Calculations on a molybdenum-on-titanium substitution in rutile TiO2 (space group P4_2/mnm, no. 136) (charge -1, spin 3/2, about D2h symmetry, nucleus: Ti with 6 O at 1.90 to 2.01 Å, 2.95 Å from the atom with the most spin, mean of 2 alike) with r2SCAN on HSE06 geometries (remark: hardly checked against measurements for such a metal; the orbital term is left out, and may be large; in a test radical the isotropic part was over 25% off the all-electron value) yield an axial ⁴⁷Ti hyperfine coupling b (A∥ = a + 2b) of -0.20 MHz. With DD-PBE0 on HSE06 geometries, we obtain for the complex formed by a vacant oxygen site and a titanium-on-hafnium substitution in ferroelectric orthorhombic HfO2 (charge +1, spin 1/2, on the O site with 4 Hf at a mean 2.18 Å, about C1 symmetry, nucleus: Ti with 6 O at 1.91 to 2.30 Å, part of the defect and with the most spin) (remark: transition-metal guests' couplings missed their lab check; the electron may be partly the host's own; the orbital term is left out, and may be large) an axial ⁴⁷Ti hyperfine coupling b (A∥ = a + 2b) of 14.1 MHz. Calculations on the complex formed by an yttrium-on-aluminum substitution and a titanium-on-aluminum substitution in AlN (charge 0, spin 1/2, about Cs symmetry, nucleus: Ti with 4 N at 1.96 to 2.05 Å, part of the defect and with the most spin) with DD-PBE0 on HSE06 geometries (remark: transition-metal guests' couplings missed their lab check; the orbital term is left out, and may be large) yield an axial ⁴⁷Ti hyperfine coupling b (A∥ = a + 2b) of 13.0 MHz.